At the ωB97M-V//r2SCAN+rVV10 level, the reaction O-H* + SiH3(NEt2) → O-SiH3* + HNEt2 (first ligand exchange) on a-SiO₂ surface, OH coverage 4.1 nm⁻² (slab model with a 1.45 nm² lateral cell) (remark: not checked against measurements; one patch of a glass that a learned potential made) shows an adsorption energy before reaction (negative if bound) of -1.09 eV, a reaction energy (from the separated reactants to the separated products) of -0.69 eV, a reaction energy (from the separated reactants to the separated products, at the best site found) of -0.80 eV, a reaction energy (from the separated reactants to the adsorbed products, before desorption) of -1.34 eV and a desorption energy of the gaseous product of 0.64 eV.

According to ωB97M-V//r2SCAN+rVV10, the etch step (*Si)2(*SiH)SiH + HCl(g) → (*Si)(*SiH)SiHCl + *SiH (HCl breaking the Si-Si back bond) on Si(100)-(2×1), with one H on each dimer atom (1.18 nm² cell) (remark: not checked against measurements) has an adsorption energy before reaction (negative if bound) of -0.19 eV and a reaction energy (from the separated reactants to the product) of -0.28 eV.